DFT results

[HSE06+SOC] Ga0.0625Al0.9375Sb–In0.5Ga0.5As0.875Sb0.125 heterointerface, coherently strained to (001)-oriented GaSb: electron barrier from the first layer into the second = -1.28 eV, hole barrier from the first layer into the second = -0.0462 eV, calculated first layer's gap = 1.42 eV, calculated second layer's gap = 0.0971 eV
[a dielectric-dependent hybrid+SOC] KSbO3/KNbO3 on SrTiO3(001) (remark: this method failed a lab check: barrier for electrons): electron barrier from the first layer into the second = 1.92 eV
[HSE06+SOC] GaAs/MgS0.9375Se0.0625 on GaAs(110) (remark: this method failed a lab check: barrier for electrons): electron barrier from the first layer into the second = 0.509 eV
[HSE06+SOC] InAs/Al0.625Ga0.375Sb on InAs(001): electron barrier from the first layer into the second = 1.37 eV, hole barrier from the first layer into the second = -0.388 eV, calculated first layer's gap = 0.300 eV, calculated second layer's gap = 1.28 eV
[HSE06+SOC] AlAs0.625Sb0.375/GaAs0.625Sb0.375 on InP(001): electron barrier from the first layer into the second = -0.404 eV, hole barrier from the first layer into the second = -0.482 eV, calculated first layer's gap = 1.52 eV, calculated second layer's gap = 0.637 eV
[HSE06+SOC] In0.1875Al0.25Ga0.5625P–Ga0.875Al0.125P heterointerface, coherently strained to (001)-oriented Al0.5625Ga0.4375P: electron barrier from the first layer into the second = 0.114 eV, hole barrier from the first layer into the second = 0.000564 eV, calculated first layer's gap = 2.09 eV, calculated second layer's gap = 2.21 eV
[HSE06+SOC] Al0.1875In0.8125As–Ga0.125In0.875As heterointerface, coherently strained to (001)-oriented InAs: electron barrier from the first layer into the second = -0.244 eV, hole barrier from the first layer into the second = -0.0886 eV, calculated first layer's gap = 0.589 eV, calculated second layer's gap = 0.256 eV
[a dielectric-dependent hybrid+SOC] BiGaO3/KTaO3 on KTaO3(001) (remark: this method failed a lab check: barrier for electrons): electron barrier from the first layer into the second = -0.169 eV
[HSE06+SOC] Hg0.5625Cd0.4375S0.625Se0.1875Te0.1875–CdTe0.25S0.75 heterointerface, coherently strained to (001)-oriented GaSb: electron barrier from the first layer into the second = 0.652 eV, hole barrier from the first layer into the second = 0.136 eV, calculated first layer's gap = 0.616 eV, calculated second layer's gap = 1.40 eV
[HSE06+SOC] Al0.8125In0.1875N–AlN heterointerface, coherently strained to (0001)-oriented AlN: electron barrier from the first layer into the second = 1.28 eV, calculated first layer's gap = 3.61 eV, calculated second layer's gap = 5.64 eV
[HSE06+SOC] GaAs/GaAs0.5625P0.4375 on GaAs(001): electron barrier from the first layer into the second = 0.246 eV, hole barrier from the first layer into the second = 0.122 eV, calculated first layer's gap = 1.30 eV, calculated second layer's gap = 1.67 eV
[HSE06+SOC] Ga0.5In0.5As–In0.8125Al0.1875As0.125P0.875 heterointerface, coherently strained to (001)-oriented InAs0.25P0.75: electron barrier from the first layer into the second = 0.497 eV, hole barrier from the first layer into the second = 0.421 eV, calculated first layer's gap = 0.555 eV, calculated second layer's gap = 1.47 eV
[a dielectric-dependent hybrid+SOC] β-Al1.5In0.25Ga0.25O3/β-AlGaO3 on β-AlGaO3(010): electron barrier from the first layer into the second = 0.173 eV, calculated first layer's gap = 6.40 eV, calculated second layer's gap = 6.41 eV
[HSE06+SOC] Si0.09375Ge0.875Sn0.03125–Ge heterointerface, coherently strained to (001)-oriented Ge: electron barrier from the first layer into the second = 0.00918 eV, hole barrier from the first layer into the second = -0.0253 eV, calculated first layer's gap = 0.732 eV, calculated second layer's gap = 0.716 eV
[HSE06+SOC] Ga0.5625Al0.4375As–GaP0.8125As0.1875 heterointerface, coherently strained to (001)-oriented GaAs: electron barrier from the first layer into the second = -0.249 eV, hole barrier from the first layer into the second = -0.0337 eV, calculated first layer's gap = 1.92 eV, calculated second layer's gap = 1.63 eV
[a dielectric-dependent hybrid+SOC] β-Ga2O3–β-AlGa0.5In0.5O3 heterointerface, coherently strained to (−201)-oriented β-AlGa0.5In0.5O3: electron barrier from the first layer into the second = 0.408 eV, calculated first layer's gap = 4.87 eV, calculated second layer's gap = 5.14 eV
[HSE06+SOC] Si0.59375Ge0.40625/Si0.90625Ge0.09375 on Si(001): electron barrier from the first layer into the second = -0.113 eV, hole barrier from the first layer into the second = 0.328 eV, calculated first layer's gap = 0.831 eV, calculated second layer's gap = 1.05 eV
[HSE06+SOC] In0.1875Al0.3125Ga0.5P–GaAs heterointerface, coherently strained to (001)-oriented GaAs: electron barrier from the first layer into the second = -0.0903 eV, hole barrier from the first layer into the second = -0.551 eV, calculated first layer's gap = 1.95 eV, calculated second layer's gap = 1.30 eV
[HSE06+SOC] In0.125Al0.625Ga0.25As–In0.1875Al0.375Ga0.4375As heterointerface, coherently strained to (001)-oriented InP: electron barrier from the first layer into the second = -0.277 eV, hole barrier from the first layer into the second = -0.0934 eV, calculated first layer's gap = 1.58 eV, calculated second layer's gap = 1.21 eV
[HSE06+SOC] In0.5Al0.3125Ga0.1875P/In0.5Al0.5P on GaAs(001): electron barrier from the first layer into the second = -0.106 eV, hole barrier from the first layer into the second = 0.102 eV, calculated first layer's gap = 2.17 eV, calculated second layer's gap = 2.16 eV
[HSE06+SOC] AlSb0.0625P0.9375–Ga0.6875In0.3125P heterointerface, coherently strained to (001)-oriented Ga0.6875In0.3125P: electron barrier from the first layer into the second = 0.567 eV, hole barrier from the first layer into the second = -0.213 eV, calculated first layer's gap = 1.79 eV, calculated second layer's gap = 2.14 eV
[a dielectric-dependent hybrid+SOC] β-AlIn0.25Ga0.75O3/β-Al1.25Ga0.75O3 on β-Al0.75In0.25GaO3(010): electron barrier from the first layer into the second = 0.668 eV, calculated first layer's gap = 5.75 eV, calculated second layer's gap = 6.40 eV
[HSE06+SOC] Ga0.9375In0.0625As–Al0.9375Ga0.0625As0.9375Sb0.0625 heterointerface, coherently strained to (110)-oriented GaAs: electron barrier from the first layer into the second = 0.152 eV, hole barrier from the first layer into the second = 0.414 eV, calculated first layer's gap = 1.20 eV, calculated second layer's gap = 1.77 eV
[a dielectric-dependent hybrid+SOC] SrZrO3/KTa0.5Nb0.5O3 on SrZrO3(001) (remark: this method failed a lab check: barrier for electrons): electron barrier from the first layer into the second = -2.19 eV